Simulation summary

- BaSr2IrO6 (C2/m): LDA (remark: doubtful: it includes the strain energy of another functional's geometry) ΔH_mix relative to Ba3IrO6 (C2/m) and Sr3IrO6 (C2/m) 68.22 meV/atom